First-principles data

DFT-r2SCAN gives the (01-12) surface of Cu2CoSn3S8 in R-3m (ending in S over Sn2S2 and, on the other side, ending in Cu over CoSnS4) an avg. surface energy γ_s of 0.50 J/m² and a mean tensile surface stress averaged over in-plane directions of 1.4 N/m.

r2SCAN+U+rVV10 gives Cl4GeMn in C2/m a calculated direct band gap of 3.41 eV.

r2SCAN with HSE06 band edges predicts that silicon at the vanadium position in Mg3O8V2 in R-3m (remark: further charges may be stable) has a no-phonon line energy for electron trapping by the defect in charge state 0 of 3.60 eV, a lattice relaxation energy for electron capture by the 0 charge state of 0.71 eV, a mean energy of the phonons coupled to electron capture by a center of charge 0 of 67 meV, a lower bound on the electron–phonon coupling strength (Huang–Rhys S) for electron capture at defect charge 0 of 10.5, a classical electron capture barrier ΔE_b (initial charge 0) of 2.97 eV and a peak emission energy E_em for electron capture at charge 0 (if radiative) of 2.89 eV.

DFT-r2SCAN predicts that the (01-12) surface plane of N8Y5Zr3 in R-3m (outermost layer Y3ZrN4, subsurface Y2Zr2N4) has an electron work function of 1.60 eV.

r2SCAN+rVV10 with HSE06 band edges gives manganese at the niobium position in K3NbSe4 in Pnma (remark: further charges may be stable) a full width at half maximum of the emission band at 300 K for hole capture at charge -1 of 0.41 eV.

r2SCAN+U gives the (0001) surface plane of α-Cr2O3 (outermost layer Cr, subsurface 3 O) a surface energy of 1.91 J/m².

r2SCAN with HSE06 band edges predicts that nitrogen at the oxygen position in YGG (Ga5O12Y3) (at the allowed chemical potentials that minimize its formation energy) (remark: further charges may be stable) has a ΔE_f(q = +3) with the Fermi energy at the VBM of -1.81 eV, a ΔE_f(q = +2) with the Fermi energy at the VBM of -0.72 eV, a ΔE_f(q = +1) with the Fermi energy at the VBM of 0.99 eV, a ΔE_f(q = 0) with the Fermi energy at the VBM of 2.69 eV and a ΔE_f(q = -1) with the Fermi energy at the VBM of 5.24 eV.

r2SCAN+rVV10 predicts that the (110) surface plane of AsSe2 in C2/m (outermost layer As, subsurface Se) has a scalar surface stress ½ Tr f (positive if tensile) of 0.0 N/m.

r2SCAN+rVV10 gives the (001) surface of PbVO3Cl in Pnma (ending in O over PbO2) a surface energy of 0.40 J/m².

DFT-r2SCAN predicts that the (001) surface plane of monoclinic ErKO8W2 (outermost layer O, subsurface O, O and O) has an outward shift δz of outer O atoms with respect to mid-slab of 0.30 Å.

DD-RSH-CAM predicts that molybdenum at the arsenic position in As2O9Zn4 in P21/c (at (0.34, 0.5, 0.73) on a 4e lattice site) (remark: further charges may be stable) has a trap level E_t − E_v (+/0) of 4.22 eV and a trap depth E_c − E_t (+/0) of 1.50 eV.

DFT-HSE06 gives the (100) surface plane of CsS2Sb in P21/c (outermost layer Cs, subsurface S, from the bulk band edges) an electron affinity of 1.94 eV.